Calculated properties

crystal, space group, system, method, result
Ba2Zn2SiIn, P-6m2, -, GGA-PBEsol, bulk modulus B 40 GPa
zinc-blende GaN, -, strained +4.5% in shear between [110] and [001], GFN1-xTB (tight binding), ΔE vs. the undeformed cell 5.691 meV atom⁻¹; shear stress 3.131 GPa